{"compound": "Ca2IrO3", "space_group": "Immm, No. 71", "method": "r²SCAN", "volume per atom [Å3/atom]": 13.1}